Simulation summary

Q: What does DFT-PBEsol give for trigonal Ti2AgC (No. 164)?
A: The shear elastic modulus is 77 GPa and the Young modulus is 194 GPa.